Simulation summary

Task: estimate the r2SCAN+rVV10 result for a surface O atom (bonded to Zr, and to Zr of the adsorbate; 0.6 Å above the adsorbate-free surface's top heavy atom) beside the adsorbed product of the step O-H* + O-Zr(NMe2)3* → (O)2Zr(NMe2)2* + HNMe2 (earlier: Zr(NMe2)4 binds at O-H and loses NMe2 as HNMe2) on (-111)-oriented monoclinic ZrO$_2$ after surface hydroxylation (4.5 × 10¹⁴ OH/cm² in bridging sites) (coverage 0.75 × 10¹⁴ cm⁻²) (remark: the product may have lower forms).
Answer: internuclear distance of the oxygen-zirconium bond 2.04 angstrom and distance from surface O to the bonded Zr atom of the adsorbate 1.92 angstrom